crystal; symmetry; case; theory; remark; energy of substitution [eV]
MoSeS; C2/m; Cl substituting for S (site 2 of 2), 1 in 8; DFT-PBE; doubtful: it includes the strain energy of another functional's geometry; 1.20
MgAl4; P-1; Zn substituting for Mg, 1 in 7; PET-OMat-S (machine-learned potential); -; -0.05